Simulation summary

Crystal	System	Theory	Remark	log10(k$_f$/s⁻¹) at 200 °C, per site at unit coverages	log10(k$_f$/s⁻¹) at 300 °C, per site at unit coverages	log10(k$_f$/s⁻¹) at 400 °C, per site at unit coverages
the reaction Rh(CH2CHCH2)3* + O* → Rh(CH2CHCH2)2* + CH2CHCH2O* on Rh(111) precovered with 10.2 O per nm²	1.57 nm² cell	harmonic transition-state theory on RPBE//rev-vdW-DF2	an adsorbed state may be short-lived; only an estimate, as no saddle converged; may be too fast, as any rise to the separated fragments isn't counted	3.0	4.9	6.2